Simulation summary

crystal, space group, system, measured, theory, remark, result
SnSe3, P4/nmm, -, -, PET-OMAD-S (machine-learned potential), doubtful: it relaxed to a cell whose proportions differ from the given one's by over 8%, formation energy per atom -0.14 eV per atom
CrRbSe2, R-3m, -, -, WC, -, softest optical mode frequency at q = 0 (negative if unstable) 75.55 1/cm
BaSrScFeO6, F-43m, on the lattice of BaSrLaFeO6, -, WC, -, net spin moment 0.30 Bohr magnetons per atom
Co2Mg, Fd-3m, parallel spins, -, WC, -, DOS within ~0.2 eV of EF 1.185 states/eV per atom; degree of spin polarisation around EF -66.15 %; maximum spin magnetic moment on a single atom 1.476 μB
Ni2MnTa, P4/mmm, -, -, r2SCAN meta-GGA, -, net spin moment 0.47 Bohr magnetons per atom
aluminium monoselenide (AlSe), -, "two-dimensional structure, both in-plane lattice constants changed by -1%", -, r2SCAN meta-GGA, -, computed energy gap 2.34 eV
Zn4GeSTe4, I4mm, -, -, r2SCAN meta-GGA, -, formation energy per atom -0.25 eV per atom
Ag2TeCl6, R-3, "+1% biaxial strain in the (11-20) plane, other dimensions held", -, rev-vdW-DF2, -, E_strained − E_unstrained 0.353 meV per atom; mean in-plane stress (negative in compression) 0.355 GPa
C8H9NSe, P-1, +0.75% biaxial strain parallel to (001), -, HSE06+D3(BJ), -, computed energy gap 2.90 eV
zinc-blende CdSe, F-43m, +2.25% uniaxial strain along [111], unstrained CdSe (P63mc): hole mass 0.6 m_e (density-of-states), GLLB-SC, -, harmonic mean of the directional hole effective masses 0.243 m_e
Sr2HFBr2, P-4m2, -, -, PET-MAD-S 1.6 (machine-learned potential), -, mean atomic volume 21.9 Å³/atom
PtCo2W, I4/mmm, at a pressure of 5 GPa, -, DFT (PBEsol), -, net spin moment 0.00 Bohr magnetons per atom
Bi6Sn3Ce2La, C2/m, -, -, r2SCAN meta-GGA, -, shortest La nearest-neighbour distance 3.426 Å; distance from La to its farthest first-shell neighbor 3.557 Å
BaZrO3, P21/m, on the lattice of BaTiO3, -, r2SCAN meta-GGA, -, harmonic mean of the directional hole effective masses 1.763 m_e
RhAu, I41/amd, -, -, optPBE-vdW, -, DOS within ~0.2 eV of EF 1.189 states/eV per atom; mean Fermi speed 2.758 10⁵ m/s; degree of spin polarisation around EF -17.38 %; maximum spin magnetic moment on a single atom 0.864 μB
Pb2GeBr6, R-3m, -, -, rev-vdW-DF2, -, isotropic shear modulus μ (Hill approximation) 8.33 GPa; Young's modulus (Voigt–Reuss–Hill average) 21.61 GPa; elastic stiffness c11 33.24 GPa; elastic stiffness c12 11.59 GPa; elastic stiffness c13 12.71 GPa